First-principles data

Crystal	Space group	Case	Theory	Remark	Substitution energy [eV]
O4 V1 Y1	I41/amd, no. 141	niobium at the vanadium position (Nb_V), 1/6 substitution	HSE	doubtful: it includes the strain energy of another functional's geometry	-0.33